DFT results

| Formula | Space group | Case | Method | Remark | Work function [eV] |
|---|---|---|---|---|---|
| Ni5GeAs2 (001) | Immm | film 16.8 angstroms in thickness | DFT (LDA) | - | 4.99 |
| Al3AgCo2 (110) | P4/mmm | film 10.0 angstroms in thickness | hybrid DFT (HSE06) | - | 4.79 |
| Zn9Mg2Ca (100) | C2/m | film 4.2 angstroms in thickness | BEEF-vdW | - | 4.17 |
| SnTaTi (001) | I4/mmm | film 14.6 angstroms in thickness | DFT-PBEsol | - | 4.07 |
| Hf3P (100) | I-4 | film 10.6 angstroms in thickness | r²SCAN+SOC | - | 3.45 |
| ZnCu2CaBa2O6 (101) | P4/mmm | film 7.3 angstroms in thickness | DFT (r2SCAN) | - | 3.76 |
| AuLuSi (11-20) | P-6m2 | film 8.5 angstroms in thickness | DFT-PBEsol | - | 4.37 |
| InRh2Ba (11-20) | R-3m | film 4.6 angstroms in thickness | vdW-DF-C09 | - | 3.30 |
| Sn4FeMn (100) | I422 | film 12.9 angstroms in thickness | DFT (LDA) | - | 4.53 |
| Ga2Au8Sb (110) | C2/m | film 7.5 angstroms in thickness | DFT-PBEsol | doubtful: the cells may differ in a second way, such as a distortion that only some of them made, so their differences needn't come from the stated change | 4.73 |
| NiBaGe (100) | Pnma | film 5.9 angstroms in thickness | DFT (r2SCAN) | - | 1.70 |
| FeSi | Pm-3m | (110) surface, 9.7 Å film | hybrid DFT (HSE06) | - | 4.87 |
| AuBi | P63/mmc | (10-10) surface, 4.0 Å film | DFT-PBEsol | doubtful | 3.66 |
| Zn5RhY6 (010) | Cmmm | film 22.2 angstroms in thickness | hybrid DFT (HSE06) | - | 3.56 |
| Mo3IrPt2 | P2/m | (001) surface, 13.3 Å film | DFT (r2SCAN) | - | 5.07 |
| CoIrTa4 (101) | P4/mcc | film 5.9 angstroms in thickness | DFT (LDA) | - | 4.06 |